crystal, symmetry, functional, remark, result
C5H12CuN2O4, P-1, r2SCAN+rVV10, -, net magnetic moment 0.00 μB per atom
GdVO3, Pc, r2SCAN+U, -, "electrons per atom (filled shells, Gd 5d) 1.1; band centre from the valence band top (filled shells, Gd 5d) -5.07 eV; electrons per atom (filled shells, Gd 4f) 7.1; band centre from the valence band top (filled shells, Gd 4f) -5.59 eV; electrons per atom (filled shells, V 3d) 3.1; band centre from the valence band top (filled shells, V 3d) -2.92 eV"
InGe6Te8, R-3, r2SCAN+rVV10, -, volume 30.5 Å³ per atom
C12H8Br2O2S, C2/c, r2SCAN+rVV10, -, electron density of states mass 7.3 m_e; effective density of conduction states at 300 K 5e+20 per cm³; distance to the next conduction band 0.00 eV; hole mass 4.3 m_e; hole density of states mass 9.9 m_e; effective density of valence states at 300 K 7.8e+20 per cm³
antifluorite K2IrCl6, -, r2SCAN+rVV10, -, magnetisation 0.053 T; spin polarisation at Fermi level -100 %
Y2RuIrZn, Imm2, r2SCAN, -, elastic constant (C44) 24.2 GPa; elastic constant (C55) 42.0 GPa; elastic constant (C66) 49.7 GPa
SrLa2Co3O9, C2/c, r2SCAN+U, -, elastic constant (C46) -17.3 GPa
LaGa2Ge2, P-3m1, r2SCAN, "metallic, and in good metals electrons carry most of the heat", electronic thermal conductivity by Wiedemann Franz at 300 K 17 W/(m K); bulk over shear modulus 2.20; longitudinal sound speed 4.20 km/s; transverse sound speed 2.23 km/s; mean sound speed 2.49 km/s; Debye temperature 262 K; minimum lattice thermal conductivity 0.60 W/(m K)